Computed values

CrRuIr2 (P4/mmm)
functional: r2SCAN
remark: doubtful
longitudinal wave velocity of the polycrystalline aggregate: 5.780 km/s
aggregate shear-wave velocity VS: 3.480 km/s
elastic Debye temperature θD: 478.1 K

NbAu2 (P6/mmm), +2% biaxial strain in the (0001) plane
functional: PBEsol
electronic density of states near the Fermi level (within about 0.2 eV): 0.324 states/eV per atom
E_strain: 17.94 meV/atom
mean in-plane stress σ∥ (positive = tensile): 8.392 GPa

TiNb3S4Se4 (P3m1), at 3 GPa
functional: PBEsol+DMFT
largest persistent d-electron local moment in the paramagnet: 0.263 Bohr magnetons
largest equal-time local magnetic moment of any d shell: 1.702 Bohr magnetons
quasiparticle mass enhancement 1/Z: 1.168

TiTaO4 (P2_1/c)
functional: HSE06
net magnetic moment μ: 0.17 μB per atom

SrCuMnGe2 (F222), F222 order
functional: LDA
remark: not the ground state; doubtful: it includes the strain energy of another functional's geometry
total-energy difference E − E(ordered I-4m2): 5.559 meV/atom

ordered Na0.5Li0.5GeCl3 (R3)
functional: r2SCAN
incompressibility: 9 GPa

Sc6C3N2 (R-3m)
functional: MACE-MPA-0 (machine-learned potential)
elastic tensor component C44: 62.57 GPa
Hill-averaged Poisson ratio: 0.313
longitudinal wave velocity of the polycrystalline aggregate: 6.997 km/s
aggregate shear-wave velocity VS: 3.653 km/s
elastic Debye temperature θD: 493.5 K

W3Se3S2Te (Cm)
functional: r2SCAN+D3(BJ)
computed smallest valence-to-conduction band gap at the same k-point: 1.232 eV